Computed values

Calculations on Bi1 C2 O3 in C2/m (-2.4% biaxial strain in the (100) plane) with r2SCAN+D3(BJ) yield a lowest optical phonon at the zone centre (negative if imaginary) of 30.59 cm⁻¹.